the reaction (CH3)2NNH2* → CH3N(CH2)NH2* + H* on Ir(111) precovered with 1.9 (Cp) per nm², 1.61 nm² cell by RPBE//rev-vdW-DF2 (remark: the layer has a lower arrangement that the search missed; the clean surface's cell may differ in width) → energy of the transition state less that on the clean surface, both relative to the gas 0.72 eV
hydroxylated (111) surface of bixbyite-type In2O3, bearing 3.4 bridging OH groups per square nanometre, reaction O-H* + O-Sn(NMe2)3* → (O)2Sn(NMe2)2* + HNMe2 (later ligand exchange; following O-H* + Sn(NMe2)4 → O-Sn(NMe2)3* + HNMe2; the grafted Sn is bonded to one O of the surface), 1.78 nm² simulation cell by rev-vdW-DF2//r2SCAN+rVV10 (remark: r2SCAN+rVV10 missed its lab check on barriers; a higher saddle may lie on the way; the saddle covers only a later part of the step; the saddle covers only part of the step) → reverse barrier (from the adsorbed products) -0.01 eV
bare Cu(100), Si atom (bonded to 2 N and 2 C) of intact adsorbed SiMe2(NMe2)2, coverage 0.99 per nm² by PBEsol ΔSCF on r2SCAN+rVV10 geometries (remark: its lab check passed, but had no case like this; the hole is probably overscreened in this small cell) → core-level Si 2p3/2 binding energy (from the Fermi level, calibrated to one measured line) 101.83 eV
hexagonal BN, N–H complex (N(B)–H(i)), at the measured lattice, charge -2, spin 1/2, about C1 symmetry, nucleus: N with 3 B at 1.42 to 1.53 Å, 2.49 Å from the atom with the most spin by DD-PBE0 on HSE06 geometries → isotropic ¹⁴N hyperfine coupling a 7.05 MHz, axial ¹⁴N hyperfine coupling b (A∥ = a + 2b) 1.10 MHz, quadrupole coupling eQVzz/h of ¹⁴N -0.57 MHz, net spin on the atom (in its Voronoi cell) 0.017 electrons
GaN, F–Fe complex (F(N)–Fe(Ga)), charge +2, spin 5/2, about Cs symmetry, nucleus: F with 1 Fe at 2.10 Å and 3 Ga at 2.21 to 2.31 Å, part of the defect, 2.1 Å from the atom with the most spin by HSE (remark: in a test radical the isotropic part was over 25% off the all-electron value) → principal ¹⁹F hyperfine value (smallest in size) 46.0 MHz, principal ¹⁹F hyperfine value (middle in size) 47.2 MHz, principal ¹⁹F hyperfine value (largest in size) 93.1 MHz, core-polarization part of the isotropic ¹⁹F hyperfine coupling -12.6 MHz
reaction CuI* + Al* → AlI* + Cu* on Al-terminated θ-CuAl2(001) precovered with 15.7 Al per nm², periodic surface cell of 1.46 square nanometres by optB88-vdW//rev-vdW-DF2 (remark: this method puts whole depositions too far uphill; the surface itself rearranges; it may split as it lands; an adsorbed state may be short-lived) → reaction energy (each species adsorbed separately) -0.21 eV
baddeleyite (ZrO2), native Zr interstitial, net magnetization 0 μB (q = +2), 1 μB (q = +1) by DD-r2SCAN (remark: a lower electronic state was found; such values missed their lab check) → emission width at 0 K (electron capture at charge +2) 0.46 eV
Si, In–S complex (In(Si)–S(Si)), lowest-energy configuration for each charge state by HSE → change in formation energy at a hydrostatic volume change of -1.5% (charge 0) 90 meV, change in formation energy at a hydrostatic volume change of +1.5% (charge 0) -91 meV, change in formation energy at -2% biaxial strain in the (001) plane in the most favourable orientation (charge 0) 89 meV, change in formation energy at +2% biaxial strain in the (001) plane in the most favourable orientation (charge 0) -215 meV, change in formation energy at -1% strain under uniaxial stress along [110] in the most favourable orientation (charge 0) 14 meV, change in formation energy at +1% strain under uniaxial stress along [110] in the most favourable orientation (charge 0) -69 meV
α-Al2O3 (R-3c), Mo on Al's site, charge +2, spin 1/2, about C1 symmetry, nucleus: Al with 6 O at 1.83 to 2.00 Å, 3.58 Å from the atom with the most spin by HSE (remark: the isotropic part lacks core polarization) → isotropic ²⁷Al hyperfine coupling a 11.9 MHz, axial ²⁷Al hyperfine coupling b (A∥ = a + 2b) 1.46 MHz
ZrSiO4 (I41/amd), vacancy of Si next to interstitial H, charge -3 by r²SCAN (remark: such values missed their lab check) → initial-state O 1s binding-energy shift from the perfect crystal (one atom 1.3 Å from the defect's centre) -1.13 eV, initial-state O 1s binding-energy shift from the perfect crystal (one atom 1.8 Å from the defect's centre) -2.31 eV, initial-state O 1s binding-energy shift from the perfect crystal (one atom 1.9 Å from the defect's centre) -2.32 eV, initial-state O 1s binding-energy shift from the perfect crystal (one atom 2.0 Å from the defect's centre) -2.26 eV, initial-state O 1s binding-energy shift from the perfect crystal (one atom 3.2 Å from the defect's centre) -0.68 eV, initial-state O 1s binding-energy shift from the perfect crystal (mean over 3 atoms 3.3 Å from the defect's centre, the lower in value of 2 sorts there) -0.83 eV
amorphous 4:1:1 indium-gallium-zinc oxide, O atom (bonded to 2 In and 1 Zn; 3.93 Å from the defect) at an O vacancy with one H 4.2 Å away (charge -1; as H on metal; the missing O was bonded to 1 In and 2 Ga; the metals nearest to the vacant site are Zn at 1.7 Å, In at 1.8 Å, In at 2.3 Å, In at 2.4 Å and Ga at 3.5 Å) by r²SCAN (remark: not checked against measurements; a learned potential made the glass; metals trap two of the electrons, and in HSE06 such forms are almost never as stable as charge +1; without the cell's charged background, about 0.2 eV higher per unit of positive charge; with the core hole its sign may differ) → initial-state O 1s binding-energy shift (relative to its element's mean in the defect-free film) -0.44 eV, initial-state O 1s binding-energy shift (relative to the same atom without the defect) -0.13 eV
the aqueous oxidation of the Ge-Si bond of Ge(SiH3)(OH)F-SiH3 (a cluster model of SiGe) by peracetic acid, 3 further explicit waters, etchant at 1 mol/L, multistep oxidation by LC-ωPBE-D3(BJ)/SMD//B3LYP-D4 (remark: this method missed its lab check; ωB97M-V's barriers for Ge and SiGe are far above those from measured etch rates) → Gibbs energy barrier at 25 °C (largest rise from the reactants or any minimum reached first) 82.9 kJ/mol, log10 of the Eyring rate per bond in s⁻¹ (25 °C, 1 mol/L of etchant) -1.7
near-interface In_Al in an a-Al2O3/a-InGa3Zn2O8 stack, 0.0 Å deep in the a-InGa3Zn2O8 layer measured from interface 2, bonded to 4 O by HSE (remark: one site in one model; involves a charge at which the stack's own anions bond to each other; not converged with the cell's size; this method missed its lab check) → transition level above valence band of amorphous InGa3Zn2O8 (+2/0) 1.09 eV, transition level below conduction band of amorphous InGa3Zn2O8 (+2/0) 1.77 eV, transition level above valence band of amorphous Al2O3 (+2/0) 0.72 eV, transition level below conduction band of amorphous Al2O3 (+2/0) 4.72 eV
polar orthorhombic (Pca21) Hf0.5Zr0.5O2, (011) film at -1% biaxial strain, one quasi-random Hf16Zr16O64 cell, uniform polarization reversal with oxygen crossing the cation planes, through Pbcm by GGA-PBEsol (remark: not checked against measurements) → switching barrier 153.6 meV per formula unit, spontaneous polarization (half the charge switched along c) 66.0 μC/cm²
calcium- and titanium-codoped wurtzite GaN, with 16.7% and 16.7% of cation sites occupied, respectively, (0001) film, 0% biaxial strain, Ga32Ca8Ti8N48 SQS cell, homogeneous polarization switching via the h-BN-like structure by LDA (remark: not checked against measurements) → switching barrier 364.0 meV per formula unit, energy of the reversed state relative to the start, with the dopants left in place -0.2 meV per formula unit, spontaneous polarization (half the charge switched along c) 122.5 μC/cm²
Ta2AlC (P6_3/mmc, #194), migration of the In interstitial by r²SCAN → magnetic moment of In (in the lowest state) 0 μB, relaxation volume (in the lowest state) 17.3 Å³, shortest In-Ta distance (in the lowest state) 2.88 Å, shortest In-Al distance (in the lowest state) 3.05 Å
hexagonal GeO2, migration of the Co interstitial, path: the lowest for long-range travel along one line, charge +2 by r²SCAN (remark: a rival form or path lies close; the supercell may bias an open shell's anisotropy; not checked against measurements) → lowest principal value of the saddle's elastic dipole less the ground state's orientation average (positive if it expands the crystal) -3.3 eV, middle principal value of the saddle's elastic dipole less the ground state's orientation average (positive if it expands the crystal) -3.1 eV, highest principal value of the saddle's elastic dipole less the ground state's orientation average (positive if it expands the crystal) 3.6 eV
reaction Ta((CH3)3CN)(HN(CH3)2)(NH)* → Ta((CH3)3CN)(NH)* + HN(CH3)2* on N-terminated ε-TaN(10-11) by optB88-vdW//rev-vdW-DF2 (remark: this method puts whole depositions too far uphill) → reaction energy (each species adsorbed separately) 0.04 eV
elementary step (CH3)2NNH2* → N(CH3)2* + NH2* over Mo(110) in the presence of 2.9 preadsorbed (CH3)3CN species per nm², periodic surface cell of 1.75 square nanometres by RPBE//rev-vdW-DF2 (remark: any barrier to entering the layer is left out) → energy of the transition state relative to the gas-phase reactant 1.81 eV
PtAl2 (Fm-3m, #225), one extra Cl atom, occupying a Pt site after displacing its Pt atom by r2SCAN + defect scattering theory (remark: not checked against measurements; less reliable, as a host atom has left its site) → residual resistivity in the dilute limit 17.6 μΩ cm per at.%
MoN (Pnma, #62), migration of the Cr interstitial, b < c < a by r²SCAN (remark: not checked against measurements; the perfect host can distort, which makes this less sure) → migration barrier (along [010]) 3.41 eV, upper bound on the migration barrier (within the (001) plane) 3.58 eV, upper bound on the migration barrier (in all three dimensions) 3.90 eV, solution energy at the highest saddle (against bulk Cr) 8.23 eV
bare anatase TiO2(101), ordered monolayer of the phosphonic acid C7H9O3P (R-PO(OH)2 → RPO3H* + H*, R = benzyl, H* on a surface anion), 3.45 molecules per nm², 2 per cell by BEEF-vdW on rev-vdW-DF2 geometries (remark: not checked against measurements) → reaction energy per molecule (from the uncoated surface and the gas, negative if favourable) -1.95 eV
AlN, Li–vacancy complex (Li(Al)–V(N)), charge -2, spin 1/2, about Cs symmetry, nucleus: Al with 4 N at 1.86 to 1.91 Å, 5.86 Å from the atom with the most spin, mean of 2 alike by HSE (remark: the isotropic part lacks core polarization) → principal ²⁷Al hyperfine value (smallest in size) 13.3 MHz, principal ²⁷Al hyperfine value (middle in size) 13.6 MHz, principal ²⁷Al hyperfine value (largest in size) 17.4 MHz
isolated Ta adatom on Ni(111) at an A step (square microfacet) by transition-state theory on RPBE (remark: the same calculation in r2SCAN+rVV10 missed its lab check on barriers; the adatom is metastable, as it's lower once it enters or rearranges the surface; only a scale, as the barrier is under 3 kT) → rate per path of hopping on the terrace (100 °C) 1.5e+11 s⁻¹, rate per path of hopping on the terrace (250 °C) 3.4e+11 s⁻¹, rate per path of hopping on the terrace (400 °C) 5.2e+11 s⁻¹